Simulation summary

- Cu₂CoGeTe₄ [I4̄2m]: PET-OMat-S (machine-learned potential) (remark: not the ground state) lowest optical phonon at the zone centre (negative if imaginary) 48.90 cm⁻¹
- MoTiSe4 [C2/m], on the lattice of HfTiSe4: rev-vdW-DF2 magnetic moment 0.13 μB/atom